Task: estimate the r2SCAN+rVV10 on rev-vdW-DF2 geometries result for an ordered monolayer of the silanetriol C4H12O3Si (O-H* + R-Si(OH)3 → O-Si(OH)2R* + H2O, R = butyl) on β-Si3N4(0001) terminated with 6.0 OH nm⁻² and 6.0 NH nm⁻² (Γ = 4 molecules nm⁻², 2/cell) (remark: this kind of calculation missed its lab check; such changes were mostly too negative; the silanes aren't cross-linked).
Answer: work function shift ΔΦ on coating (vacuum-level step, excluding band bending) -1.64 eV

Q: What does LAK on r2SCAN geometries give for a Zn atom (bonded to 5 O; to 4 O without the defect; 2.43 Å from the defect) at interstitial H (charge -1; as a hydroxyl; nearest metals Zn at 2.2 Å, Zn at 2.3 Å, Zn at 2.4 Å, Zn at 2.6 Å and In at 2.8 Å) in amorphous In-Zn-O with In:Zn = 1:3 (remark: such values missed their lab check; a learned potential made the glass; it may ionize in a larger cell; metals trap two of the electrons, and in HSE06 such forms are almost never as stable as charge +1)?
A: The C_Q(⁶⁷Zn) is 15.0 MHz.

Q: What does r2SCAN+rVV10//rev-vdW-DF2 give for the surface reaction CHCHO_ads → CHCO_ads + H_ads on single-crystal W(110) (remark: the same calculation in rev-vdW-DF2 missed its lab check)?
A: The transition-state energy relative to the adsorbed reactant is 0.61 eV.

Task: estimate the r2SCAN+rVV10 result for vacancy-compensated Sr-doped HfO2 (monoclinic, P21/c) with 3.12% Sr on cation sites and 1.56% vacancies on O sites (on a (001) polar-phase template at 0% epitaxial strain, in its own energetically favored orientation, one Hf31SrO63 quasirandom configuration).
Answer: density ρ 10.047 g cm⁻³ and effective polar phonon wavenumber 341 cm^-1

Task: estimate the PBE0-D3(BJ)//ωB97X-D3(BJ) result for the gas-phase dissociation NHBr → NH + Br (remark: not checked against measurements).
Answer: bond dissociation energy D_0 2.24 eV

Q: What does r²SCAN give for vacancy-assisted diffusion of substitutional Ga on B sites in boron nitride (space group F-43m) (path: the lowest for long-range travel, charge -3) (remark: not checked against measurements)?
A: The diffusion energy barrier is 3.30 eV, the ΔV_m (> 0 if the migration barrier rises under compression) is 0.3 Å3, the lowest slope of migration energy vs. tensile biaxial strain in the (001) plane among hop orientations is -123 meV/%, the dE_m/dε for in-plane biaxial strain, (001) plane (ε > 0 in tension, max. over orientations) is 174 meV/%, the smallest signed change in migration barrier per unit tensile strain over all orientations, uniaxial stress along [110] is -80 meV/% and the highest change in migration barrier per unit tensile strain over all orientations, uniaxial stress along [110] is 100 meV/%.

Q: What does RPBE//rev-vdW-DF2 give for N2 on Rh(111) (remark: the same calculation in rev-vdW-DF2 missed its lab check)?
A: The adsorption energy E_ads (negative = bound) is -0.21 eV and the formation energy relative to NH3(g) and H2(g) is 1.40 eV.

Q: What does r²SCAN give for an In atom (bonded to 5 O; 3.55 Å from the defect) at interstitial H (charge -1; as a hydroxyl; nearest metals Zn at 2.5 Å, In at 2.8 Å, In at 2.8 Å, Ga at 3.0 Å and Ga at 3.1 Å) in amorphous In-Ga-Zn oxide (In:Ga:Zn = 4:1:1) (remark: such values missed their lab check, which had only other elements; a learned potential made the glass; it may ionize in a larger cell; metals trap two of the electrons, and in HSE06 such forms are almost never as stable as charge +1)?
A: The C_Q (e²qQ/h) of ¹¹⁵In is -234 MHz and the η (EFG) is 0.50.

Task: estimate the HISS result for V_O defect in the interface region of a-Al2O3 on a-In3GaZn2O8 (2.6 Å into the amorphous In3GaZn2O8 from interface 1, total charge +1, reaction: H in the O vacancy → the vacancy + H on a nearby anion) (remark: one path at one site in one model; an end point may not be fully relaxed; the products have a lower arrangement; not checked against measurements).
Answer: energy change of the reaction (products minus reactants) 0.10 eV

Task: estimate the rev-vdW-DF2 result for a single nickel atom substituted into the palladium lattice 1.9 Å beneath the (100) face.
Answer: Δz of Ni from the topmost clean-surface atoms (positive outward) -1.96 Å, deviation of the nickel atom from the regular lattice position 0.03 Å, minimum Ni–Pd interatomic distance 2.70 Å, net charge on nickel (Bader partitioning) 0.29 e and maximum displacement of the host atoms 0.07 Å

Q: What does PW6B95-D3(BJ)//ωB97X-D3(BJ) give for the pre-reaction complex of the gas-phase protolysis TaCl5 + N2H4 → Ta(NH2NH)Cl4 + HCl (calculated as a singlet) (remark: not checked against measurements)?
A: The ΔH_298 with respect to the isolated reactants is -120.6 kJ/mol.

Task: estimate the transition-state theory on r2SCAN+rVV10 result for the etch step (*O)3Si(OCH3) + HF(g) → (*O)3SiF + CH3OH(g) (HF replacing OCH3) on (101)-oriented α-cristobalite SiO2 with 4.9 single surface silanol groups per square nanometer (supercell cross-section 1.63 nm²) (remark: this method missed its lab check on barriers).
Answer: log10 of the reaction rate per free site in s⁻¹ from the gas phase at 1 Torr and 250 °C -2.2, log10 of the reaction rate per free site in s⁻¹ from the gas phase at 1 Torr and 600 °C -0.5, log10 of the rate constant in s⁻¹ for reaction from the adsorbed state at 25 °C -7.2, log10 of the rate constant in s⁻¹ for reaction from the adsorbed state at 250 °C 1.2 and log10 of the rate constant in s⁻¹ for reaction from the adsorbed state at 600 °C 5.6

Q: What does rev-vdW-DF2//r2SCAN+rVV10 give for HfCl4 adsorbed on a full inhibitor layer of (dimethylamino)trimethylsilane (bound by SiMe3(NMe2) + H* → SiC3H9* + C2H7N; 2.7 per nm²) on a-Al2O3 (7.2 OH/nm²) (simulation cell cross-section 1.11 nm²) (remark: not checked against measurements; one patch of a glass that a learned potential made; the slab has a lower form)?
A: The molecular ΔE_ads (negative for binding) is -0.51 eV.

Task: estimate the ωB97M(2)//PBE0-D3(BJ) result for the gas-phase reaction Co(EtCp)2 + H2O → Co(EtCp)(OH) + EtCpH (remark: not checked against measurements; the saddle lies below the separated products; far from the other functionals; a ground state's spin is unsure; the products need a change of spin; the barrier from the reactants' complex may be much higher).
Answer: ΔH‡ (298 K), one step, relative to separated reactants 161.9 kJ/mol

Task: estimate the rev-vdW-DF2 result for H2Se adsorbed on bare Mo(110) (coverage 0.89 per nm², intact) (remark: at best metastable, as a reacted form is lower in r2SCAN+rVV10).
Answer: shortest Se-Mo bond length between adsorbate and surface 2.60 Å

Q: What does B2GP-PLYP-D3(BJ)//ωB97X-D3(BJ) give for the gas-phase dissociation GeCl2(NHMe2) → GeCl(NHMe2) + Cl (remark: not checked against measurements)?
A: The bond dissociation energy D_0 is 4.15 eV.

Q: What does LDA give for ZnO:Mg (16.7 cat%), layered hexagonal structure with the layers fixed flat (ε_xx = ε_yy = 0% referred to the wurtzite phase's (0001) plane, one SQS realization, Zn40Mg8O48) (remark: not checked against measurements)?
A: The energy referenced to the wurtzite film is 239.2 meV per formula unit.

Task: estimate the ωB97X-D3(BJ) result for gaseous ZrMeCl⁻ (doublet, anion of: chloro(methyl)zirconium).
Answer: stockholder (Hirshfeld) charge on Zr -0.22 e, Hirshfeld partial charge on the methyl (Me) ligand -0.40 e, stockholder (Hirshfeld) charge on Cl -0.39 e, Hirshfeld atomic spin population of zirconium 0.98, Hirshfeld spin population ρ_s(CH₃) 0.01 and Hirshfeld atomic spin population of chlorine 0.01

Q: What does PBEsol ΔSCF on r2SCAN+rVV10 geometries give for a C atom (bonded to 3 H and Al; one of 2 alike) of intact adsorbed AlMe2(OiPr) on bare amorphous InGaZnO4 (coverage 0.86 per nm²) (remark: its lab check passed, but had no case like this; one small patch, and a learned potential made the glass)?
A: The binding energy E_b of the carbon 1s level with respect to the vacuum level of the surface without adsorbates (calibrated to one measured line) is 288.84 eV.

Task: estimate the HSE result for Fe on Ge's site in diamond-cubic Ge (space group Fd-3m) (net spin 2 μB at charge 0 and 3 μB at charge -1, in a metastable form at charge -1) (remark: the spin is unsure; may be a broken-symmetry spin state; depends on the cell's size).
Answer: mass-weighted atomic displacement between the relaxed 0 and -1 charge states 2.04 amu^½ Å and max. atomic displacement, 0/-1 0.07 Å

Q: What does rev-vdW-DF2 give for single Li atom on suspended single-layer 1H-NbS2 with one V_S in the top face (adsorbed from above)?
A: The Bader partial charge of lithium is 0.90 e, the Li magnetic moment (Hirshfeld) is 0.00 Bohr magnetons, the net spin magnetization is 0 Bohr magnetons, the closest Li–S distance is 2.36 Å and the closest Li–Nb distance is 3.05 Å.

Q: What does r²SCAN give for an In atom (bonded to 4 O; 3.33 Å from the defect) at an O vacancy (charge +2; the missing O was bonded to 3 In and 1 Zn; nearest metals In at 2.2 Å, In at 2.6 Å, Zn at 2.7 Å, In at 2.7 Å and In at 3.3 Å) in amorphous In-Ga-Zn oxide (In:Ga:Zn = 2:1:1) (remark: such values missed their lab check, which had only other elements; a learned potential made the glass; includes a lasting rearrangement of the glass)?
A: The C_Q (e²qQ/h) of ¹¹⁵In is -245 MHz and the η (EFG) is 0.77.

Q: What does r2SCAN+rVV10//rev-vdW-DF2 give for the reaction C2* → 2 C* on Hf/N-terminated HfN(100) (remark: the same calculation in rev-vdW-DF2 missed its lab check; the program warned about an electronic state)?
A: The transition-state energy relative to the adsorbed reactant is 2.96 eV.

Q: What does ωB97M-V/SMD//B3LYP-D4 give for the second transition state in the aqueous cleavage of the Si-N bond of SiF3-NHSiH3 (a cluster model of silicon nitride) by two HF (3 further explicit waters, etchant at 1 mol/L, its parts already together, associative path; at this point: H transfer)?
A: The Wiberg bond index (WBI) for the Si-N bond to the departing group is 0.65, the net atomic charge of the silicon centre from intrinsic atomic orbitals is 2.03 e and the intrinsic atomic orbital (IAO) charge of the departing nitrogen is -1.10 e.